formula & symmetry & system & theory & mean distance to the nearest neighbour [Å] & distance between the film's outermost nuclei [Å] & shortest distance between two atoms [Å] \\
\hline
Heusler ScCu2In(110) surface & - & 11.2 Å slab & GGA-PBEsol & 2.710 & 9.043 & 2.684 \\
Ga5AsSb4 & I-4 & (100) surface, 9.5 Å film & GGA-PBEsol & 2.611 & 8.478 & 2.490 \\